DFT results

TiSi<sub>2</sub> in Fddd, substrate-free layer, 0.62 nm thick, parallel to the (010) plane, at 300 K with current in the [100] direction, ordered nitrogen adatoms on the upper surface at 4.9 per nm², 9 atomic planes, both surfaces ending in silicon and cut 0.72 Å above the nearest underlying titanium plane, axes a, b, c in order of increasing length; PBEsol on rescaled r2SCAN geometries (remark: not checked against measurements; partly reconstructed from the ideal cut); G<sub>ball</sub>/W (ΔE<sub>F</sub> = -0.2 eV) 2.52 G₀/nm; G<sub>ball</sub>/W (ΔE<sub>F</sub> = -0.1 eV) 2.17 G₀/nm; G<sub>ball</sub>/W (ΔE<sub>F</sub> = +0.1 eV) 2.77 G₀/nm; G<sub>ball</sub>/W (ΔE<sub>F</sub> = +0.2 eV) 2.67 G₀/nm
Al<sub>2</sub>Pt in Fm-3m, substrate-free layer, 1.88 nm thick, parallel to the (110) plane, 9-atomic-layer film with current flowing along [001] at 300 K; PBEsol on rescaled r2SCAN geometries (remark: not checked against measurements); G<sub>ball</sub>/W (ΔE<sub>F</sub> = -0.2 eV) 18.6 G₀/nm; G<sub>ball</sub>/W (ΔE<sub>F</sub> = -0.1 eV) 18.1 G₀/nm; G<sub>ball</sub>/W (ΔE<sub>F</sub> = +0.1 eV) 17.0 G₀/nm; G<sub>ball</sub>/W (ΔE<sub>F</sub> = +0.2 eV) 16.9 G₀/nm
AlPt in P2<sub>1</sub>3, substrate-free layer, 0.73 nm thick, parallel to the (100) plane, 6 at. layers, each face Al/Pt-term. and cut 0.92 Å above next Al/Pt layer, ordered N(ads) on top face, 4.2 at./nm², T = 300 K, I ∥ higher-conductance in-plane <100>; PBEsol + non-self-consistent spin-orbit coupling on rescaled r2SCAN geometries (remark: not checked against measurements); G<sub>ball</sub>/W (ΔE<sub>F</sub> = -0.2 eV) 2.99 G₀/nm; G<sub>ball</sub>/W (ΔE<sub>F</sub> = -0.1 eV) 2.76 G₀/nm; G<sub>ball</sub>/W (ΔE<sub>F</sub> = +0.1 eV) 3.44 G₀/nm; G<sub>ball</sub>/W (ΔE<sub>F</sub> = +0.2 eV) 2.68 G₀/nm
Rh in Fm-3m, free-standing 1.21 nm thick (110) film, 9 atomic layers, with 9.8 H atoms/nm² adsorbed in an ordered layer on the top face, 300 K, current along [1-10]; PBEsol on rescaled r2SCAN geometries (remark: not checked against measurements; functionals differ widely on its moments); ballistic conductance normalised to width 24.5 G₀/nm; ballistic electrical conductance divided by cross-section area 1.58 ×10¹⁵ S/m²; ballistic conductance per unit area relative to bulk 0.678; (σ/τ)/(σ/τ)_bulk at equal constant τ 0.512; ballistic conductance relative to the clean film along the same crystal direction 0.898
NiSi in Pnma, substrate-free layer, 3 nm thick, parallel to the (010) plane, slab of 18 atomic layers, ordered N adlayer (3.5 atoms/nm²) on the top surface, 300 K, transport along [100]; PBEsol on rescaled r2SCAN geometries (remark: not checked against measurements); ballistic conductance normalised to width 20.2 G₀/nm; ballistic electrical conductance divided by cross-section area 0.521 ×10¹⁵ S/m²; ballistic conductance per unit area relative to bulk 0.797; (σ/τ)/(σ/τ)_bulk at equal constant τ 0.635; ballistic conductance relative to the clean film along the same crystal direction 0.903
Ta<sub>2</sub>N in P-3m1, substrate-free layer, 0.44 nm thick, parallel to the (10-10) plane, 5-layer slab, Ta-terminated on both sides, outermost Ta–Ta interlayer spacing 0.89 Å before relaxation, transport along [0001] at 300 K; PBEsol + non-self-consistent spin-orbit coupling on rescaled r2SCAN geometries (remark: not checked against measurements); G<sub>ball</sub>/W (ΔE<sub>F</sub> = -0.2 eV) 5.25 G₀/nm; G<sub>ball</sub>/W (ΔE<sub>F</sub> = -0.1 eV) 4.98 G₀/nm; G<sub>ball</sub>/W (ΔE<sub>F</sub> = +0.1 eV) 4.63 G₀/nm; G<sub>ball</sub>/W (ΔE<sub>F</sub> = +0.2 eV) 4.37 G₀/nm
CuAl2 in I4/mcm, free-standing 0.8 nm thick (100) film, 8 atomic layers, both faces Al-terminated and cut 1.09 Å above the next Al layer, with 3.5 N atoms/nm² adsorbed in an ordered layer on the top face, 300 K, current along [001]; r2SCAN (remark: not checked against measurements; partly reconstructed from the ideal cut); ballistic conductance normalised to width 5.41 G₀/nm; ballistic electrical conductance divided by cross-section area 0.524 ×10¹⁵ S/m²; ballistic conductance per unit area relative to bulk 0.470; (σ/τ)/(σ/τ)_bulk at equal constant τ 0.229; ballistic conductance relative to the clean film along the same crystal direction 0.661
Pt<sub>2</sub>Si in I4/mmm, substrate-free layer, 1.32 nm thick, parallel to the (101) plane, 12-atomic-layer slab, both surfaces Pt-terminated, unrelaxed spacing of 0.82 Å to the subsurface Si layer, T = 300 K, transport along [1-1-1]; r2SCAN (remark: not checked against measurements); G<sub>ball</sub>/W (ΔE<sub>F</sub> = -0.2 eV) 6.37 G₀/nm; G<sub>ball</sub>/W (ΔE<sub>F</sub> = -0.1 eV) 6.26 G₀/nm; G<sub>ball</sub>/W (ΔE<sub>F</sub> = +0.1 eV) 9.56 G₀/nm; G<sub>ball</sub>/W (ΔE<sub>F</sub> = +0.2 eV) 9.84 G₀/nm